Calculations on Fe8Co7Ni (P4/mmm) (-3% biaxial strain in the (001) plane) with DFT (PBE) yield a volume of 11.3 Å³/atom.